Calculations on Ca4Bi2O9 in P63/m with DFT-r2SCAN yield a bulk modulus of 87 GPa. Calculations on P6/mmm MgB2(10-11) on P63/mmc BN(0001) with r²SCAN+rVV10 yield a shortest distance across of 3.18 Å and an interface dipole of 0.570 eV.